First-principles data

Formula	Symmetry	Theory	Magnetic moment [Bohr magnetons per atom]
VHfBr6	P-31m	rVV10	0.00